First-principles data

At the r²SCAN level, the (11-20) surface of CoCu5Al (space group R3m) (6.4 Å film) shows a DOS near EF (about ±0.2 eV) of 0.382 states/eV per atom, a spin polarisation near the Fermi level of -17.53 % and a maximum atom-resolved spin moment of 2.091 Bohr magnetons.
According to r²SCAN, the (010) surface of Nb2Mo3Si10 (space group Fmmm) (8.0 Å film) has a DOS near EF (about ±0.2 eV) of 0.426 states/eV per atom.
At the HSE06 level, the tetragonal CoPt₂ (100) surface (space group I4/mmm) (6.7 Å film) shows a DOS near EF (about ±0.2 eV) of 0.326 states/eV per atom, a spin polarisation near the Fermi level of 3.85 % and a maximum atom-resolved spin moment of 2.432 Bohr magnetons.
At the TM level, the hexagonal SrCuBi (112̄0) surface (space group P6̄m2) (18.2 Å film) shows a DOS near EF (about ±0.2 eV) of 0.251 states/eV per atom.
According to HSE06, the rhombohedral La₄Zn₃Ga (112̄0) surface (space group R3̄m) (13.1 Å film) has a DOS near EF (about ±0.2 eV) of 0.701 states/eV per atom.
At the WC level, a (100) film of Au2Cu8Si (about 13 Å thick (on the ordered crystal's own axes), with Li for the outermost Au) shows a DOS near EF (about ±0.2 eV) of 0.313 states/eV per atom.
At the PBEsol level, tetragonal Pd₅Cu₂Sb (space group I4/mmm) shows a DOS near EF (about ±0.2 eV) of 0.433 states/eV per atom, a G_VRH of 53.86 GPa, an E_Hill of 147.1 GPa, a C11 of 253.3 GPa, a C12 of 132.3 GPa and a C13 of 166.6 GPa.
At the r²SCAN level, trigonal Hf₆CN₂ (space group P3̄1m) shows a DOS near EF (about ±0.2 eV) of 0.772 states/eV per atom.
According to AM05, MnCuGa (space group P-6m2) has a DOS near EF (about ±0.2 eV) of 0.508 states/eV per atom, an average electron speed at the Fermi level of 4.390 10⁵ m/s, a spin polarisation near the Fermi level of -25.46 % and a maximum atom-resolved spin moment of 2.846 Bohr magnetons.
According to HSE06, a thin (110)-oriented layer of MnNi₃Ga (about 8 Å thick (on the ordered crystal's own axes), with Au for the outermost Ni) has a DOS near EF (about ±0.2 eV) of 0.295 states/eV per atom, a spin polarisation near the Fermi level of 1.26 % and a maximum atom-resolved spin moment of 4.142 Bohr magnetons.
According to HSE06, the monoclinic Ba₃Ga₄Si₂ (110) surface (space group C2/m) (12.1 Å film) has a DOS near EF (about ±0.2 eV) of 0.389 states/eV per atom.
At the HISS level, the hexagonal Sc₄GaGeC₂ (112̄0) surface (space group P6̄m2) (8.2 Å film) (remark: doubtful) shows a DOS near EF (about ±0.2 eV) of 0.185 states/eV per atom.
According to LDA, tetragonal SrIrCoB₂ (space group I4̄m2) has a DOS near EF (about ±0.2 eV) of 0.221 states/eV per atom.
According to BEEF-vdW, the cubic MgRuRhSi (110) surface (space group F4̄3m) (10.5 Å film) has a DOS near EF (about ±0.2 eV) of 0.480 states/eV per atom.
According to PBEsol, the orthorhombic Fe₂Ir (001) surface (space group Cmcm) (6.0 Å film) (remark: not the ground state; doubtful) has a DOS near EF (about ±0.2 eV) of 1.267 states/eV per atom, a spin polarisation near the Fermi level of -10.40 % and a maximum atom-resolved spin moment of 2.597 Bohr magnetons.
At the mBEEF level, orthorhombic NbW₂Mo₃ (space group Cmmm) shows a DOS near EF (about ±0.2 eV) of 0.464 states/eV per atom.